First-principles data

crystal & symmetry & theory & remark & result \\
\hline
Ti3Mo & Cmcm & PBEsol & doubtful: the average over energy may be far from the value at the Fermi level itself, and can even change the other way & mean density of states in a window of roughly ±0.2 eV centred on EF 1.416 states/eV per atom \\
orthorhombic HfVAl₂N₂ & Amm2 & optB86b-vdW & - & mean density of states in a window of roughly ±0.2 eV centred on EF 0.576 states/eV per atom \\
SrZrIrAl & F-43m & r2SCAN & - & bulk modulus 114 GPa \\
tetragonal scandium niobate (ScNbO₄) & P4̄m2 & PET-OMat-S (machine-learned potential) & without LO-TO splitting & highest-frequency Γ mode without LO–TO splitting 629 cm^-1 \\